We ran PET-OMat-S (machine-learned potential) on Cr2Fe5Ni (I4/mmm) and found that its energy of formation is 0.0 eV per atom.
When IrCo2Ni8 (C2/m) is calculated with PET-OMat-S (machine-learned potential), the volume is 11 Å³ per atom.
When RbKS5 (Cm) is calculated with vdW-DF-C09, the energy of formation is -0.9 eV per atom.
We ran PET-OMAD-S (machine-learned potential) on KNaZnCdBiSb (P3m1) and found that its bulk modulus is 23 GPa.
When TaPtSi (Cmcm) is calculated with PET-OMat-S (machine-learned potential), the shear modulus (Hill average) is 81.49 GPa, the Young's modulus (Hill average) is 216.4 GPa, the energy relative to the Pnma structure is 208.2 meV/atom, the Poisson's ratio (Hill average) is 0.328, the longitudinal speed of sound in a polycrystal is 4.690 km/s and the transverse speed of sound in a polycrystal is 2.374 km/s.
When TaSe2 (R3m) (at 6 GPa) is calculated with r²SCAN+D3(BJ), the lattice constant a is 3.382 Å, the lattice constant c is 18.15 Å, the density is 9.394 g/cm³ and the mean distance to the nearest neighbour is 2.563 Å. In the lab, TaSe2 (3R, R3m) at ambient pressure shows a = 3.435 Å and a density of 8.6 g/cm³.
When SrAl2PbO6 (R32) is calculated with DFT-LDA, the energy of formation is -2.8 eV per atom.
When TiPt6Sn (P4/mmm) is calculated with HSE06 hybrid DFT, the bulk modulus is 240 GPa.